Calculated properties

We ran GGA-PBEsol on the (100) surface of AuAg8 in I4/mmm (12.9 Å film) (remark: doubtful) and found that its electronic DOS in a window of about ±0.2 eV centered on the Fermi energy is 0.262 states/eV per atom.

When rhombohedral VTi3C3N in No. 160 is calculated with HISS, the electronic DOS in a window of about ±0.2 eV centered on the Fermi energy is 0.218 states/eV per atom.